Computed values

Crystal  System  Theory  Remark  IE of occupied level 14, numbered from the top with degenerate levels merged [eV]  IE of occupied level 15, numbered from the top with degenerate levels merged [eV]  IE of occupied level 16, numbered from the top with degenerate levels merged [eV]  IE of occupied level 17, numbered from the top with degenerate levels merged [eV]  IE of occupied level 18, numbered from the top with degenerate levels merged [eV]  IE of occupied level 19, numbered from the top with degenerate levels merged [eV]
gaseous Zn(OH)(iPr-amd)  name: (N,N'-diisopropylacetamidinato)(hydroxo)zinc  G0W0@ωB97X-D3(BJ)//ωB97X-D3(BJ)  not checked against measurements  14.8  15.3  15.5  15.8  16.2  16.2